DFT results

r²SCAN predicts that neptunium selenide (Np3Se5) [Pnma] has an electron effective mass along b of 5.2 m₀ and an electron effective mass me* along the a direction of 42 m₀.

r²SCAN+rVV10 predicts that Ag2PbNpCl8 [P-1] has an electron mass 6° off the a-axis of 29 m₀.

r²SCAN+rVV10 gives strontium magnesium bismuth antimonide (Sr2MgBiSb) [Cmc21] an electron effective mass me* along the a direction of 0.14 m₀, a c-axis electron effective mass of 0.73 m₀ and an electron effective mass along b of 0.81 m₀.

r²SCAN predicts that potassium gold hydride (K2AuH3) [C2/c] has an effective mass of electrons at an angle of 8° to the crystallographic c axis of 0.23 m₀, an electron effective mass along b of 0.82 m₀ and a CB effective mass me* at 8° from the a* direction of 0.86 m₀.